Computed values

- Nb5Co3 (P4/mmm, No. 123), double counting: fixed, bands: pbesol, kelvin: 600: PBEsol+DMFT at 600 K with a fixed double counting, paramagnetic paramagnet's gap by DMFT 0.0 eV, mass enhancement by DMFT 1.80, electronic heat capacity coefficient γ by DMFT, per formula unit 57.1 mJ/(mol K²), paramagnet's largest lasting local moment along one axis by DMFT 0.78 μB, largest instantaneous local moment along one axis by DMFT 1.77 μB